Calculated properties

When ordered Sr0.5Ca0.5Cu2 [Imm2] is calculated with DFT-PBEsol, the formation energy is -0.03 eV/atom.
When Cu8PbSi3Se12 [P1] is calculated with r2SCANh, the formation energy is -0.37 eV/atom.
When Au17Ag9Gd [Cm] is calculated with DFT-r2SCAN (remark: the magnetic order is undecided), the largest site-resolved magnetic moment is 7.04 μB, the μ_0M_s is 0.00 T, the magnitude of the spin polarization at the Fermi level is 0.00 % and the ferromagnetic stabilization energy relative to the lowest competing magnetic order is -2 meV per magnetic atom.
We ran DFT-r2SCAN on Ti27CuN21 [Cm] and found that its cell volume per atom is 10.6 Å3/atom.
We ran r2SCAN for the defects, against the other code's G0W0 band edges on Ruddlesden-Popper TiSr2O4 [I4/mmm] and found that its p-type Fermi-level pinning energy relative to the G₀W₀ valence band maximum is 1.15 eV and its n-type doping limit below the G0W0 CBM is -1.22 eV.
We ran DFT-r2SCAN on Os4WZrSc2 [P4/mmm] and found that its formation energy is -0.45 eV/atom.
We ran DFT-HSE06 on NbMg6Sb2N9 [C2/m] and found that its computed band gap including spin-orbit coupling is 2.81 eV.
We ran DFT-HSE06 on β-Ga2O3 [C2/m] and found that its computed smallest direct gap is 4.20 eV. Experimentally, Ga2O3 (C2/m) has a smallest direct gap of 4.9 eV (β, ARPES).
We ran r2SCAN+rVV10 on HgMo2Te4 [P-3m1] and found that its ρ is 8.08 g/cc, its formation energy ΔEcp relative to the most competing phases is 18 meV per atom and its E_coh is 3.46 eV/atom.
When Ni3GeSi5 [Imm2] is calculated with DFT-r2SCAN, the magnetization M is 0.00 Bohr magnetons per atom.
When the (01-11) Sn2In5Sc3Zn2O18 surface [P3] is calculated with DFT-r2SCAN (remark: may be polar), the E_surf is 1.56 J/m^2.
When MgFe5O9 [P-1] is calculated with r2SCAN+U, the cell volume per atom is 10.1 Å3/atom.
We ran DFT-HSE06 on Tm2GeO5 [P21/c] and found that its ρ is 7.87 g/cc and its formation energy ΔEcp relative to the most competing phases is -2 meV per atom.
We ran DFT-r2SCAN on ZnFe9 [Cmmm] (remark: the magnetic order is undecided) and found that its largest site-resolved magnetic moment is 2.81 μB, its μ_0M_s is 0.00 T, its magnitude of the spin polarization at the Fermi level is 0.00 % and its ferromagnetic stabilization energy relative to the lowest competing magnetic order is -1 meV per magnetic atom.
When PbO2 [Pnma] is calculated with DFT-r2SCAN, the area-averaged γ of the equilibrium crystal shape (ECS) is 0.74 J/m^2, the dominant facet family's share of the equilibrium crystal shape (ECS) area is 34 %, the ECS flatness is 1.23, the Wulff shape elongation is 1.26, the particle sphericity from the Wulff construction is 0.92 and the energy of formation of a 5 nm nanocrystal is -0.811 eV/atom.
We ran DFT-r2SCAN on RhCu6La7O21 [R-3] and found that its largest site-resolved magnetic moment is 0.72 μB, its μ_0M_s is 0.00 T and its ferromagnetic stabilization energy relative to the lowest competing magnetic order is -92 meV per magnetic atom.